Calculations on Sc-doped rocksalt GaN with 25% of the cation sites substituted (stress-free, one quasi-random Ga36Sc12N48 cell) with r2SCAN+rVV10 yield an effective coordination number of gallium of 5.9, an average bond length lav of Ga of 2.124 Å, an effective coordination number of scandium of 6.0, an average bond length lav of Sc of 2.192 Å, an effective coordination number of nitrogen of 5.9 and an average bond length lav of N of 2.139 Å.

Calculations on wurtzite-type GaN with scandium substituted on 41.7% of the cation sites ((0001) film at +2% biaxial strain, one quasi-random Ga28Sc20N48 cell) with r2SCAN+rVV10 yield an effective coordination number of gallium of 4.0, an average bond length lav of Ga of 1.977 Å, an effective coordination number of scandium of 4.0, an average bond length lav of Sc of 2.095 Å, an effective coordination number of nitrogen of 3.9 and an average bond length lav of N of 2.018 Å.